Calculated properties

Formula & Space group & Functional & Energy separation between the two highest valence bands [eV] \\
\hline
LaN$_{3}$Y$_{2}$ & C2/m, no. 12 & DFT (r2SCAN) & 0.00 \\
MgO$_{6}$Si$_{2}$Sr & C2/c, no. 15 & DFT (r2SCAN) & 0.00 \\
F$_{10}$OReSb & Cmmm, no. 65 & r2SCAN+rVV10 & 0.00 \\
SrSbO2Br & Cmcm & DFT (r2SCAN) & 1.05 \\